First-principles data

formula & symmetry & case & theory & remark & result \\
\hline
Ca-Ti co-doped h-BN-like GaN (8.33% Ca, 8.33% Ti of cation sites), constrained to be planar & - & no applied stress, one SQS realization with cell contents Ga₄₀Ca₄Ti₄N₄₈ & r2SCAN+rVV10 & - & effective coordination number of nitrogen 3.7; average length of bonds to N 1.982 Å \\
surface reaction CH₂_ads → CH_ads + H_ads on single-crystal Mo(321) & - & - & harmonic transition-state theory on RPBE//rev-vdW-DF2 & - & 200 °C forward rate constant, log10(k/s⁻¹) 8.7; 300 °C forward rate constant, log10(k/s⁻¹) 9.4; 400 °C forward rate constant, log10(k/s⁻¹) 9.9; 300 °C reverse rate constant per site at unit coverages, log10(k/s⁻¹) 3.8 \\
non-crystalline SiO₂ carrying 4.1 Si-CH₃ terminations per nm² of surface & - & C atom (in C4F5; bonded to 3 C) of reacted hexafluorobutadiene (split into C5H3F5 (with CH3 from the slab, with no bond to the surface) and F (on Si)), at a coverage of 0.69/nm² & HSE06 ΔSCF on r2SCAN+rVV10 geometries & not checked against measurements; one small patch, and a learned potential made the glass; other products may be lower & core-level C 1s binding-energy shift (relative to C bonded to 2 C and F in gaseous C4F6) -2.74 eV \\
amorphous oxide with a metal composition of In:Ga:Zn = 1:4:1 & - & 11 O atoms (those within 4 Å of the defect) at an O vacancy holding one H (charge +1; as H on metal; the missing O was bonded to 1 In and 2 Ga; nearest metals Zn at 2.0 Å, In at 2.3 Å, Ga at 2.7 Å, Ga at 3.1 Å and Ga at 3.4 Å) & DFT-r2SCAN & not checked against measurements; a learned potential made the glass; includes a lasting rearrangement of the glass; without the cell's charged background, about 0.2 eV higher per unit of positive charge & mean initial-state ΔEB(O 1s) relative to the same atoms with no defect 0.04 eV \\
a-HfO₂/a-In₂O₃ interface with a nearby oxygen vacancy & - & 2.4 Å into the amorphous In2O3 from interface 1, total charge +2, reaction: H in the O vacancy + H on a nearby anion → the vacancy + H2 & DFT-HSE06 & one path at one site in one model; an end point may not be fully relaxed; may include a change elsewhere in the stack; the reactants have a lower arrangement; not checked against measurements & forward energy barrier 1.32 eV; reaction energy (negative = exothermic) 1.06 eV \\
AlMe3 adsorbed on Si0.5Ge0.5(100)-(2×1), with one Cl on each dimer atom & - & molecular adsorption, coverage 0.82 nm⁻² & r2SCAN+rVV10 in VASP & not checked against measurements; one random arrangement of the alloy; counts from the monomer, though the vapour can be largely dimers; at best metastable, as a reacted form is lower in r2SCAN+rVV10 & adsorption energy (negative if bound) -0.43 eV \\
single Sr atom on free-standing graphene with a six-atom vacancy (one ring removed) whose 6 edge atoms are substituted by N & - & - & rev-vdW-DF2 on r2SCAN+rVV10 geometries & the same calculation in r2SCAN+rVV10 missed its lab check & binding energy at the most stable site, relative to the free atom (positive = bound) 7.35 eV; energy of the lowest-energy site referenced to the adatom on the pristine sheet -6.42 eV \\
the gas-phase dissociative ionization e⁻ + Mo(CO)(NO) → Mo(NO) + CO⁺ + 2 e⁻ & - & - & PBE0-D3(BJ)//ωB97X-D3(BJ) & not checked against measurements; a ground state's spin is unsure & thermodynamic threshold energy at 0 K 15.24 eV \\
gaseous SiO(OH)2 & - & name: dihydroxooxosilicon & ωB97M-V//ωB97X-D3(BJ) & - & oxygen 2p content of the orbital vacated by vertical electron removal 92 %; silicon 3p content of the orbital vacated by vertical electron removal 6 %; hole-orbital RMS radius (vertical ionisation) 1.2 Å \\
a-Si₃N₄ with an areal density of 4.3 per nm² for NH₂ and 4.3 per nm² for NH & - & reaction [CHO2]* + HfCl4 → Cl* + [CHO2]HfCl3 at a full inhibitor layer of HCOOH (bound by HCOOH + NH2* → CHO2* + NH3; 4.3 per nm²), lateral cell area: 1.16 nm² & rev-vdW-DF2//r2SCAN+rVV10 & not checked against measurements; its edge-sharing tetrahedra may be unusually reactive; one patch of a glass that a learned potential made; the slab has a lower form & ETS − E(separated reactants) 0.60 eV; surface reaction barrier starting from the adsorbed state 1.96 eV; ΔEr for forming the adsorbed products from the non-interacting reactants -0.59 eV; ΔEr for non-interacting reactants going to non-interacting products 0.19 eV \\
CHC on the (211) surface of rhodium precovered with 5.6 oxygen atoms per nm² & - & simulation cell of 1.07 nm² in the surface plane & r2SCAN+rVV10//rev-vdW-DF2 & the same calculation in rev-vdW-DF2 missed its lab check on clean surfaces; the search may have missed a lower arrangement of the layer; the slab's lower magnetic state isn't used & ΔE_form (ref. CH₄(g) and H₂(g)) 2.34 eV; adsorption energy difference from the bare surface (positive if weaker) 0.75 eV \\
the aqueous reaction H2O2 + GeH(GeH3)3 → H2O + Ge(OH)(GeH3)3 & - & undissociated molecules at 1 mol/L in pure water, no explicit solvent & ωB97M-V/SMD//B3LYP-D4 & checked against only a few measurements & Gibbs free energy change for the reaction at 25 °C -348.3 kJ mol⁻¹; electronic reaction energy ΔE -363.6 kJ mol⁻¹ \\
3C-SiC:Sb (F-43m, [Sb] = 1.8×10²¹ cm⁻³, 3.7% of C sites) & - & non-SOC calculation, ordered array of neutral impurities, host at its undoped r2SCAN lattice constants & HSE06 on r2SCAN geometries & this method missed its lab check & m*_opt (electrons) 0.365 m₀; unscreened plasma frequency 2.60 eV \\
reaction SiH4* → SiH3* + H* on Si-terminated ZrSi2(021) (axes c < a < b) & - & - & r2SCAN+rVV10//rev-vdW-DF2 & not checked against measurements & reaction energy E_rxn, non-interacting separate adsorbates -1.55 eV \\
the aqueous cleavage of the Zn-O bond of Zn(OH)(H2O)2-OIn(OH)2(H2O) (a cluster model of an oxide of In, Ga, Zn or Sn, such as IGZO or ITO) by HF2⁻ & - & 3 further explicit waters, etchant at 1 mol/L, a path on which the metal first binds the new group & ωB97M-V/C-PCM//B3LYP-D4 & this method missed its lab check; the change with temperature is unreliable; the metal has fewer neighbors than in many solids, so may react far more easily than its film; the metal may hold too few waters; ωB97M-V's barriers on metals are below measured ones; forms with a further bridge, which can be much lower, were left out & decadic logarithm of the Eyring–Polanyi rate per bond in s⁻¹ at 80 °C with etchant at 1 mol dm⁻³ 7.6 \\
an isolated pair of neutral K and V atoms & - & lowest electronic state found, spin-unrestricted & scalar-relativistic LDA & unlike r2SCAN's & difference between the numbers of majority- and minority-spin electrons at 0.7 Å 2; difference between the numbers of majority- and minority-spin electrons at 2 Å 4; difference between the numbers of majority- and minority-spin electrons at 2.2 Å 4 \\
slab model of the tetragonal ZrO₂ (112) surface (P42/nmc, free-standing, 8 cation layers) & - & Miller indices based on a 3.6 × 3.6 × 5.2 Å unit cell, relaxed in-plane lattice constants, areas taken before relaxation, unpassivated & HSE06 on r2SCAN+rVV10 geometries & not checked against measurements & energy of the parent bulk crystal relative to the bulk monoclinic (P21/c) phase 95.3 meV per cation \\
metal–ferroelectric–metal stack (P4mm KNbO₃ (001) film, CoAl (001) electrodes with Co termination, short-circuited) & - & 17 cation planes thick, ending in KO, CsCl-type CoAl strained to fit the film, abrupt single-domain model, at the interface that the polarization points toward & r2SCAN+rVV10 & not checked against measurements & areal density of contacts between oxygen in the film and cobalt in the electrode 6.3 per nm²; d_min(O_film–Co_electrode) 1.93 Å; average O(film)–Co(electrode) contact distance 1.93 Å; areal density of contacts between potassium in the film and cobalt in the electrode 31.7 per nm²; d_min(K_film–Co_electrode) 2.38 Å; average K(film)–Co(electrode) contact distance 3.30 Å \\
c-Si & - & substitutional Er atom (Er_Si), defect charge -1, Er relaxes away from the ideal site & HSE06 (partly with r2SCAN force constants) + T-matrix & not checked against measurements; from a small supercell, whose images affect the defect strongly; rough, as an atom is too loosely held to be harmonic & resonance frequency for phonon scattering 1.0 THz \\
4H-SiC(0001), with one OH on each top Si atom & - & etch step (*C)3Si(OH) + HF(g) + H2O(g) → (*C)2SiF(OH) + *CH + H2O(g) (HF breaking the Si-C back bond, with H2O as the proton's relay), 0.98 nm² cell & r2SCAN+rVV10 & on the hexagonally stacked one of this polytype's two terraces & post-reaction outward dipole of the simulation cell minus that of the pre-reaction surface (any gas-phase product excluded) -0.11 e Å \\
Pca2_1 HfO₂ (111) slab in vacuum (3 cation layers) & - & P ∥ c, 4 H₂O(ads) per face, 45 Å² cell & r2SCAN+rVV10 & not checked against measurements; includes the effect of the field from its faces' net charge & slab energy in excess of the bulk crystal and free H₂O at 0 K, divided by the total area of both surfaces -0.230 J/m²; energy measured from the monoclinic (P21/c) bulk and a reservoir of free H₂O at 0 K -62.8 meV per cation \\
the transition state of the gas-phase ligand exchange Rh(CH2CHCH2)(CO)2 + SiH2Cl2 → RhCl(CO)2 + SiH2ClCH2CHCH2 & - & singlet path, step 2 of 2 & ωB97X-D3(BJ) & - & scissile Rh–C bond distance 2.32 Å; Rh-C Mayer bond order (bond broken by the reaction) 0.87; scissile Si–Cl bond distance 3.48 Å; Si-Cl Mayer bond order (bond broken by the reaction) 0.00; r(Rh–Cl) for the bond made in the reaction 2.34 Å; Rh–Cl Mayer BO (bond made in the reaction) 0.85 \\
the product complex of the gas-phase ligand exchange Nb(CH3O)5 + Al(CH3)3 → Nb(CH3O)4(CH3) + Al(CH3O)(CH3)2 & - & singlet & PW6B95-D3(BJ)//ωB97X-D3(BJ) & not checked against measurements & ΔH(298 K) relative to separated reactants -182.1 kJ mol⁻¹ \\
amorphous InGaZnO4 of low density (4.75 g/cm³) & - & 9 O atoms (those within 4 Å of the defect) at an O vacancy (charge +2; the missing O was bonded to 1 In, 1 Ga and 1 Zn; nearest metals Zn at 2.3 Å, In at 3.3 Å, Ga at 3.3 Å and In at 3.6 Å) & DFT-r2SCAN & not checked against measurements; a learned potential made the glass; without the cell's charged background, about 0.2 eV higher per unit of positive charge & mean initial-state ΔEB(O 1s) relative to the same atoms with no defect 0.15 eV \\
Rh₂Si & Pnma & (102) surface, outer planes as cut: Rh/Rh/Rh/Si at depths of 0.0/0.4/0.9/1.1 Å, axes: 5.5 × 3.9 × 7.4 Å & rev-vdW-DF2 & not checked against measurements & surface energy (at mid-range chemical potentials) 2.26 J/m²; surface energy (Si-poor limit) 2.34 J/m²; surface energy (Si-rich limit) 2.19 J/m² \\
AlCo & Pm3̄m & free-standing (110) nanofilm (thickness 0.8 nm), d = 4 ML, current parallel to [11̄0], T = 300 K & RPBE on rescaled PBEsol geometries & not checked against measurements & ballistic conductance per unit width G/W 5.76 G₀/nm; Sharvin conductance per unit area 0.549 ×10¹⁵ S/m²; ratio of ballistic conductance per cross-sectional area to that of the bulk 1.31; (σ/τ)/(σ/τ)_bulk at equal constant τ 0.916 \\
gas-phase dissociation HfCp(OMe)3 → Hf(OMe)3 + Cp & - & - & B2GP-PLYP-D3(BJ)//ωB97X-D3(BJ) & not checked against measurements & ΔE_diss(0 K) 4.29 eV \\
aqueous cleavage of the Si-Si bond of SiH3-SiH3 (a cluster model of silicon) by OH⁻ with N(CH3)4⁺ & - & explicit solvation by 3 extra waters, 1 molar etchant in preassociated form, associative channel & ωB97M-V/SMD//B3LYP-D4 & this method missed its lab check & reactant-complex free energy at 25 °C, referenced to the free reactants 22.0 kJ mol⁻¹; free energy of the Si–O bond-forming transition state TS1 relative to the isolated reactants at 25 °C 41.6 kJ mol⁻¹; ΔG of the first intermediate (adduct) vs. separated reactants at 25 °C 29.8 kJ mol⁻¹; ΔG(TS2, Si–Si cleavage) vs. separated reactants at 25 °C 30.9 kJ mol⁻¹; relative Gibbs energy ΔG of INT2 (bond cleaved, incoming group bound to the central atom, 25 °C, separated reactants as zero) 16.5 kJ mol⁻¹; Gibbs free energy change at 25 °C from the isolated reactants to the third transition state (transfer of hydrogen) 17.9 kJ mol⁻¹ \\
5-atom Rh nucleus on a Cu(111) substrate & - & non-reacted adsorption configuration & RPBE & the same calculation in r2SCAN+rVV10 missed its lab check; the program warned about an electronic state & energy of the heaped or upright form less the flat-lying form 0.37 eV \\
TiP₂ & Pnma & r2SCAN-optimized geometry with lattice parameters b < a < c & LAK + Boltzmann transport with a constant mean free path & not checked against measurements & [ρ(B) − ρ(0)]/ρ(0) (orbital, B ⊥ J, mean of three axes, Bλ = 100 T nm) 2.4 %; [ρ(B) − ρ(0)]/ρ(0) (orbital, B ⊥ J, mean of three axes, Bλ = 1000 T nm) 60 %; three-axis-averaged longitudinal orbital magnetoresistance at Bλ = 100 T·nm 0.94 %; three-axis-averaged longitudinal orbital magnetoresistance at Bλ = 1000 T·nm 13 % \\
gaseous CoCl2(tmeda)⁺ & - & quintet, cation of: dichloro(tetramethylethylenediamine)cobalt & ωB97X-D3(BJ) & - & Co–Cl interatomic distance (central atom to ligand) 2.086 Å; Co–N interatomic distance (central atom to ligand) 2.070 Å; Cl–Co–Cl interatomic angle 125 deg; minimum bond angle θ(Cl–Co–N) 109 deg; largest Cl–Co–N bond angle 110 deg; N–Co–N interatomic angle 88 deg \\
scission of surface-bound CHCCHCHC into surface-bound CCHCHC and CH on Co(0001) & - & - & harmonic transition-state theory on r2SCAN+rVV10//rev-vdW-DF2 & the same calculation in rev-vdW-DF2 missed its lab check on barriers; its magnetic state may differ from rev-vdW-DF2's & 200 °C forward rate constant, log10(k/s⁻¹) -1.3; 300 °C forward rate constant, log10(k/s⁻¹) 1.2; 400 °C forward rate constant, log10(k/s⁻¹) 3.0; 300 °C reverse rate constant per site at unit coverages, log10(k/s⁻¹) 8.9 \\